Simulation summary

Formula  Space group  Case  Method  Remark  Result  observed
Y3Si6N11  P4bm, no. 100  chlorine at an interstitial site (Cl_i)  r2SCAN, against HSE06's band edges  -  defect's donor level, below the conduction-band bottom 3.53 eV; defect's deepest level, from the nearer band edge 0.96 eV; defect's acceptor level, above the valence-band top 0.96 eV  -
chalcopyrite copper gallium telluride  -  -  r2SCAN  -  density 5.90 g/cm³; energy above competing phases -36 meV/atom; cohesive energy 3.16 eV/atom  density = 5.99 g/cm³ (chalcopyrite), cohesive energy = 3.239 eV per atom (heat of atomization)
Cs10As2S8BrCl3  Cm  (20-1) surface  r2SCAN  -  surface energy 0.15 J/m²  -
wurtzite-kesterite ZnAg2SiS4  -  -  DD-RSH-CAM with spin-orbit coupling  -  calculated band gap 3.56 eV  band gap = 3.28 eV (monoclinic, direct)
Al3Pd4Ca2  Cmce, no. 64  -  r2SCAN+rVV10  -  bulk modulus 104 GPa  -
ZrTi2O6  C2/m  (110) surface  r2SCAN  perhaps lowered by a distortion  surface energy 0.90 J/m²  -
La4Bi2O  I4/mmm  -  r2SCAN+rVV10  -  volume 29.7 Å³ per atom  -
Pb3B2O6(0001) surface  R-3, no. 148  -  r2SCAN+rVV10  -  surface energy 0.13 J/m²  -
antiperovskite GaCo3N(111) surface  -  -  r2SCAN  -  surface energy 1.63 J/m²  -
OF2 (oxygen difluoride)  Pnma, no. 62  -  r2SCAN+rVV10  -  depth of the self-trapped hole's level 1.10 eV; hole self-trapping energy 0.387 eV  -
Hg3Mg8CaS12  P1, no. 1  -  r2SCANh  -  calculated least direct gap 2.97 eV; calculated band gap with spin-orbit coupling 2.96 eV; density 3.53 g/cm³; energy above competing phases 63 meV/atom  -
Al2InNi5  I4/mmm, no. 139  -  r2SCAN  -  volume 12.2 Å³ per atom  -
Bi2La2Ca  I4/mmm, no. 139  -  r2SCAN+rVV10  -  bulk modulus 48 GPa  -
VHfGe  P4/nmm, no. 129  -  r2SCAN+rVV10  -  density 10.25 g/cm³; energy above competing phases -77 meV/atom; cohesive energy 5.95 eV/atom; states at Fermi level 0.39 per eV per atom  -
Ir2Zr3Er  Pmc2_1, no. 26  -  r2SCAN  4f moments left out  net moment 0.00 μB per atom  -
zinc-blende beryllium sulfide  -  -  r2SCAN+rVV10  -  shear modulus 70 GPa; Young's modulus 170 GPa  -
Sr2Sn3O8  P63mc  -  r2SCAN  -  electronic permittivity by r2SCAN 3.38  -
Lu2Mo3O12  Pbcn  -  PBE0  -  calculated least direct gap 6.43 eV; calculated band gap with spin-orbit coupling 6.38 eV; density 4.00 g/cm³; energy above competing phases -55 meV/atom  -
GdCd5  Cmmm  -  r2SCAN  -  density 8.63 g/cm³; energy above competing phases 33 meV/atom; cohesive energy 1.76 eV/atom; states at Fermi level 0.39 per eV per atom  -
FeZrSi(201) surface  Pnma, no. 62  -  r2SCAN+rVV10  -  surface energy 2.78 J/m²  -
pyrochroite Mn(OH)2  P-3m1  -  r2SCAN+U+rVV10  -  shear modulus 33 GPa; Young's modulus 83 GPa  -
ZnBaGeSe4  Ama2, no. 40  -  r2SCAN  -  shear modulus 16 GPa; Young's modulus 40 GPa  -
AgCuHgSiS4  I-4  (101) surface  r2SCAN+rVV10  -  surface energy 0.54 J/m²  -
wurtzite GaP  P63mc  (21-30) surface  r2SCAN+rVV10  -  surface energy 0.96 J/m²  GaP (F-43m): surface energy = 1.5 J/m² (single crystal, (110) face, indentation bend fracture)